Within r2SCAN+rVV10, MeOH adsorbed on hydroxylated monoclinic ZrO2(001), with 7.5 bridging OH per nm² (coverage 0.93 per nm², intact) is found to have a shortest bond from adsorbate O to surface Zr of 2.40 Å, a shortest H-bond length, O-H···O, measured from the adsorbate's H to the acceptor O of 1.90 Å, a maximum change in O–H bond length upon adsorption of 0.025 Å, a maximum change in C–O bond length upon adsorption of 0.016 Å and a maximum change in C–H bond length upon adsorption of -0.005 Å.